DFT results

Q: What does r²SCAN+rVV10 with HSE06 band edges give for Ti2C(110) on top of Cs2ZrCl6(110) (remark: this method failed a lab check: a barrier's change between two metals on one substrate)?
A: The Φ_Bn is 0.41 eV and the Φ_Bp is 4.52 eV.

Task: estimate the r²SCAN with HSE06 band edges result for crystalline Nb3MoN4 on amorphous HfO2 (remark: a learned potential made the glass; doubtful).
Answer: Φ_Bp 4.175 eV

Q: What does r²SCAN+rVV10 give for La(111) on top of TiSi-terminated Ti5Si3(0001)?
A: The interfacial cleavage energy is 2.59 J m⁻², the work of adhesion (capped at twice the metal surface energy) is 1.70 J m⁻², the Young contact angle θ_Y is 0 degrees and the interlayer distance at the interface is 2.30 angstrom.

Q: What does r²SCAN with hybrid band edges give for GaN covered by Sc0.9Si0.1O1.55 (remark: a learned potential made the glass; this method failed a lab check: barrier for electrons)?
A: The conduction band discontinuity (Sc0.9Si0.1O1.55 relative to GaN) is 2.095 eV.

Q: What does r²SCAN+rVV10 with HSE06 band edges give for Cu3Au(111) on top of MgWO4(010)?
A: The Φ_Bn is 1.06 eV.

Task: estimate the r²SCAN+rVV10 result for ScGe(010)/WS2(0001) (remark: this method failed a lab check: work of separation).
Answer: work of separation (WoS) 0.79 J m⁻²

Task: estimate the r2SCAN result for ZrO2 with a crystalline IrPt overlayer, with 7 interfacial O atoms per nm² (remark: a learned potential made the glass).
Answer: work function of the metal surface exposed by separating the interface 6.744 eV and unrelaxed W_ad 1.984 J m⁻²

Task: estimate the r2SCAN result for NiAs on Ge(001).
Answer: γ_int 0.97 J m⁻²

Task: estimate the r2SCAN result for the Ti/InAlAs2(001) contact.
Answer: γ_int -0.67 J m⁻²

Task: estimate the r²SCAN+rVV10 result for Ni2Si(100)/ZrNi3(10-11).
Answer: work of separation (WoS) 4.79 J m⁻², closest atomic contact across the interface 2.22 angstrom and work function of Ni2Si minus that of ZrNi3 0.12 eV

Task: estimate the r²SCAN+rVV10 with HSE06 band edges result for Mo0.5W0.5Te2 on PtTe2.
Answer: band offset CBM(Mo0.5W0.5Te2) − CBM(PtTe2) 0.207 eV

Q: What does r²SCAN+rVV10 give for KInTe2(211)/GdInO3(10-10)?
A: The work of separation (WoS) is 0.68 J m⁻², the closest atomic contact across the interface is 2.13 angstrom and the interface dipole potential step ΔV is 0.33 eV.

Q: What does r²SCAN+rVV10 give for Fm-3m Pd(110) on Pm-3m RbGeI3(110)?
A: The closest atomic contact across the interface is 2.38 angstrom and the interface dipole potential step ΔV is -0.64 eV.

Q: What does r²SCAN+rVV10 give for FePt(100)/ThS2(001) (remark: this method failed a lab check: work of separation)?
A: The work of separation (WoS) is 2.14 J m⁻².

Task: estimate the r²SCAN+rVV10 result for InSbS3(001)/MoO3(100).
Answer: work of separation (WoS) 0.19 J m⁻², closest atomic contact across the interface 3.10 angstrom and interface dipole potential step ΔV -0.57 eV

Task: estimate the r²SCAN+rVV10 with HSE06 band edges result for InGaN2(100) [wurtzite (11-20)] on top of perovskite CaSnO3(010).
Answer: band offset VBM(InGaN2) − VBM(CaSnO3) 1.75 eV and band offset CBM(InGaN2) − CBM(CaSnO3) -0.87 eV